Task: estimate the r²SCAN result for the (0001) surface plane of Mo2 Ta5 (R-3m) (slab thickness = 13.0 Å).
Answer: vacuum work function 3.65 eV

Task: estimate the GGA-PBEsol result for the (110) surface plane of Bi1 In1 Pt2 Ti2 (I-42d) (slab thickness = 6.6 Å).
Answer: vacuum work function 4.29 eV

Q: What does GGA-PBEsol give for a neutral V<sub>Pd</sub> center (next to 1 Au and 11 Pd) in Au1 Pd4 (Immm) (35 atoms per supercell)?
A: The density of states within about 0.4 eV of the Fermi energy is 1.488 states/eV per atom.

Q: What does r²SCAN give for the (100) surface plane of Ba1 In3 Zn1 (I4mm) (slab thickness = 9.4 Å)?
A: The vacuum work function is 3.58 eV.

Task: estimate the HSE result for the (110) surface of Ag2Cr2SnS6 (C2/m) (10.3 Å film) (remark: doubtful: it includes the strain energy of another functional's geometry).
Answer: surface energy γ 0.68 J m-2

Q: What does r²SCAN give for Ag1 Ca2 Pd1 Zn1 (C2/c)?
A: The density of states within about 0.4 eV of the Fermi energy is 0.476 states/eV per atom and the alloy formation enthalpy from the Immm parent compounds Ca<sub>2</sub>Pd<sub>2</sub>Zn and Ca<sub>2</sub>Ag<sub>2</sub>Zn is 9.513 meV/atom.

Q: What does HSE give for a neutral Ru<sub>Ti</sub> center in K2 O6 Ru1 Ti1 (Fm-3m) (40 atoms per supercell)?
A: The density of states within about 0.4 eV of the Fermi energy is 0.291 states/eV per atom.

Q: What does SCAN+rVV10 give for a neutral V<sub>Mg</sub> center in Al3 In1 Mg2 O8 (C2/m) (relative to the pure elements, supercell of 28 atoms) (remark: doubtful: it includes the strain energy of another functional's geometry)?
A: The defect formation energy is 8.86 eV.

Q: What does r²SCAN give for a Na<sub>Ta</sub> center in wolframite-type gallium orthotantalate (1/8 substitution)?
A: The maximum atom-resolved spin moment is 0.763 μB.

Task: estimate the BEEF-vdW result for a neutral Sn vacancy (site 1 of 6) in Sn3Ge4 (Cm) (42-atom cell, Ge-rich) (remark: doubtful: it includes the strain energy of another functional's geometry).
Answer: defect formation energy -0.24 eV

Task: estimate the HISS result for the (010) surface plane of Cd1 Mg1 S2 (Pmc2<sub>1</sub>) (slab thickness = 21.1 Å).
Answer: calculated minimum direct band gap 3.730 eV

Q: What does r²SCAN+D3(BJ) give for Ga2 S1 Se1 (Imm2)?
A: The calculated minimum direct band gap is 1.757 eV.

Task: estimate the sX-LDA result for a (0001)-oriented film of Ac1 At3 (thickness of about 12 Å, with substitution of the outermost At by I).
Answer: ionization energy 6.22 eV

Task: estimate the LDA result for the (11-20) surface plane of C1 N1 Ta2 (P-6m2) (slab thickness = 4.5 Å) (remark: doubtful: it includes the strain energy of another functional's geometry).
Answer: surface energy γ 3.47 J m-2

Task: estimate the vdW-DF2 result for a Zr<sub>Ta</sub> center in tantalum monoarsenide (I4<sub>1</sub>md) (1/18 substitution) (remark: doubtful).
Answer: substitutional energy -1.18 eV

Task: estimate the LDA result for a Mo<sub>W</sub> center in Cr2 V1 W1 (P4/mmm) (1/8 substitution) (remark: doubtful: it includes the strain energy of another functional's geometry).
Answer: substitutional energy 0.05 eV

Q: What does r²SCAN give for the (010) surface plane of Ca1 Hg1 P2 Sr1 (Cmc2<sub>1</sub>) (slab thickness = 8.3 Å)?
A: The surface energy γ is 0.84 J m-2.

Q: What does GGA-PBEsol give for the (100) surface plane of Li1 Na1 Te1 (P4/nmm) (slab thickness = 9.0 Å)?
A: The electron affinity (EA) is 2.50 eV.

Task: estimate the HSE result for the (101) surface of Sc5Zn4Al (P4/mmm) (9.7 Å film) (remark: doubtful: it includes the strain energy of another functional's geometry).
Answer: surface energy γ 1.58 J m-2

Q: What does HSE give for the (100) surface of CaAl2Te4 (P4/nbm) (4.0 Å film)?
A: The surface energy γ is 0.17 J m-2.

Q: What does B3LYP give for Al2 B3 Ga1 N6 (P31m)?
A: The calculated maximum gap around the Fermi energy is 5.952 eV and the calculated energy gap between occupied and unoccupied states is 5.952 eV.

Q: What does HSE give for Eu1 K1 O3 Pd1 (C2/m)?
A: The net magnetization is 1.00 μB per atom.

Task: estimate the GGA-PBEsol result for the (10-10) surface plane of Au3 Ga6 Sr2 (P-62m) (slab thickness = 20.3 Å).
Answer: calculated energy gap 0.00 eV

Task: estimate the OFR2 result for a neutral Zn<sub>Sc</sub> center (13-fold site) in Sc2 Y1 Zn1 (P4mm) (32 atoms per supercell).
Answer: density of states within about 0.4 eV of the Fermi energy 1.326 states/eV per atom

Task: estimate the SOGGA result for Br1 Cs2 Hf1 I5 (I4mm).
Answer: calculated maximum gap around the Fermi energy 2.007 eV and calculated energy gap between occupied and unoccupied states 2.007 eV

Task: estimate the GGA-PBEsol result for the (110) surface of PdNi4 (I4/m) (8.0 Å film).
Answer: surface energy γ 2.67 J m-2

Task: estimate the HSE result for an Ag<sub>Au</sub> center in Au1 Ge3 Sr2 (Fmmm) (1/4 substitution).
Answer: substitutional energy 0.68 eV

Q: What does LDA give for a sheet of HfTe5 (Cm) (1 layer)?
A: The E<sub>form</sub> is -0.35 eV per atom.

Task: estimate the HSE result for Ag1 S4 Sr1 Ta1 (P2<sub>1</sub>/m) (remark: doubtful: it relaxed to a cell whose proportions differ from the given one's by over 8%).
Answer: E<sub>form</sub> -1.19 eV per atom

Q: What does r²SCAN give for the (100) surface plane of Be1 Cd3 S4 (I-42m) (slab thickness = 5.6 Å)?
A: The electron affinity (EA) is 5.13 eV.

Q: What does r²SCAN give for Al4 As2 Ga1 Sb3 (Cm)?
A: The mean atomic volume is 26.6 Å³ per atom.

Q: What does r²SCAN+D4 give for a neutral K vacancy (next to 4 K and 6 Tl) in KTl (Cmce) (24-atom cell, Tl-rich)?
A: The defect formation energy is 0.76 eV.